## tetragonal IrCu2Al in I4/mmm, no. 139, constrained to the NiCu2Al lattice
DFT-PBEsol results
density of states N(E) averaged over approximately EF ± 0.2 eV: 0.475 states/eV per atom
mean magnitude of the group velocity on the Fermi surface: 5.420 10⁵ m/s
unscreened plasma energy averaged over polarisation directions: 6.146 eV
free-carrier plasma energy in the ab plane: 5.902 eV
ħω_p,c: 6.608 eV
orientation-averaged ρλ product: 8.227 10⁻¹⁶ Ω m²

## trigonal Pd2AgSn2 in P3m1, no. 156
BLYP results
density of states N(E) averaged over approximately EF ± 0.2 eV: 0.335 states/eV per atom

## tetragonal Nb4Mo in I4/m, no. 87, +1% (001) biaxial strain
HSEsol results
density of states N(E) averaged over approximately EF ± 0.2 eV: 0.882 states/eV per atom

## TiMo2Cr in P4/mmm
DFT-r2SCAN results
density of states N(E) averaged over approximately EF ± 0.2 eV: 0.757 states/eV per atom
mean magnitude of the group velocity on the Fermi surface: 5.172 10⁵ m/s